The reaction CH3(g) + H* → CH4(g) (abstraction by a radical) at a surface Ge atom next to Si on (2×1) phase of H-capped Si(001) (cell area 2.36 nm²) was studied in r2SCAN+rVV10, where its TS bond length of the new C-H bond equals 2.05 Å and its saddle-point distance R(Ge···H) of the bond broken in the reaction equals 1.57 Å.